DFT results

α-cristobalite SiO2(101) surface with 4.9 single silanol groups per nm², band of the skeletal bend at CH bonded to two C and Zr (the lower in wavenumber of 2 such; 2 modes per cell) at the reacting site after the step O-SiMe3* + ZrCp(NMe2)3 → O-Zr(C5H5)(NMe2)2* + SiMe3(NMe2) (earlier: SiMe3(NMe2) binds at O-H and loses NMe2 as HNMe2), cell covering 1.6 square nanometres | r²SCAN+rVV10 (remark: such values missed their lab check in r2SCAN+rVV10; the product may have lower forms) | ω_harm (lowest mode of the band): 626 cm^-1 | ν̃_harm of the band's highest-wavenumber component: 630 cm^-1
Ru(0001) surface with a (2×2) overlayer of O in hcp hollows at 0.25 ML coverage, band of the antisymmetric deformation of CH3 bonded to N (mixed with the antisymmetric deformation of CH3 bonded to Si; the 2nd highest in wavenumber of 3 such; 2 modes per cell) at the reacting site after the step SiMe3(NMe2) → SiMe3* + NMe2*, cell covering 1.0 square nanometres | r²SCAN+rVV10 (remark: such values missed their lab check in r2SCAN+rVV10; the product may have lower forms) | ω_harm (lowest mode of the band): 1455 cm^-1 | ν̃_harm of the band's highest-wavenumber component: 1472 cm^-1
β-Si3N4(0001) surface terminated with 6.0 NH2 and 6.0 NH per nm², band of the scissor of CH2 bonded to two C (2 modes per cell) at the reacting site after the step Ru(chd)(CO)3 → Ru(chd)(CO)2* + CO (chd = 1,3-cyclohexadiene), cell covering 1.5 square nanometres | r²SCAN+rVV10 (remark: such values missed their lab check in r2SCAN+rVV10; the product may have lower forms) | ω_harm (lowest mode of the band): 1489 cm^-1 | ν̃_harm of the band's highest-wavenumber component: 1503 cm^-1
hydroxylated α-Al2O3(0001) with a bridging OH density of 15.3 nm⁻², band of the antisymmetric deformation of CH3 bonded to C (mixed with the scissor of CH2 bonded to C and Ru; C-C stretch of C bonded to three C and Ru; 6 modes per cell) at the reacting site after the step Ru(dmbd)(CO)3 → Ru(dmbd)(CO)2* + CO (dmbd = 2,3-dimethylbutadiene), cell covering 1.4 square nanometres | r²SCAN+rVV10 (remark: such values missed their lab check in r2SCAN+rVV10; the product may have lower forms) | ω_harm (lowest mode of the band): 1438 cm^-1 | ν̃_harm of the band's highest-wavenumber component: 1504 cm^-1
otherwise H-covered Si(110), band of the antisymmetric deformation of SiH3 bonded to Ge (mixed with the antisymmetric deformation of SiH3 bonded to Si; 2 modes per cell) at the reacting site after the step Si2H6(g) → SiH3* + SiH3* (at two bonded surface atoms (bare Si and bare Ge)), 1.3 nm² cell | r²SCAN+rVV10 (remark: the product may have lower forms) | ω_harm (lowest mode of the band): 937 cm^-1 | ν̃_harm of the band's highest-wavenumber component: 948 cm^-1